| compound | system | functional | remark | 0/-1 CTL referenced to the VBM of amorphous Al2O3 [eV] | EC − Et (0/-1, a-Al2O3) [eV] | 0/-1 CTL referenced to the VBM of amorphous SiO2 [eV] | EC − Et (0/-1, a-SiO2) [eV] | -1/-2 CTL referenced to the VBM of amorphous Al2O3 [eV] | EC − Et (-1/-2, a-Al2O3) [eV] |
|---|---|---|---|---|---|---|---|---|---|
| O vacancy near the amorphous Al2O3/amorphous SiO2 interface | layer: amorphous Al2O3, distance from interface 2: 2.1 Å, bonded atoms: 3 Al | HSE06 | one site in one model; a metastable level; the glass itself may hold the carrier; this method missed its lab check | 5.17 | 0.27 | 5.66 | 1.82 | 5.15 | 0.28 |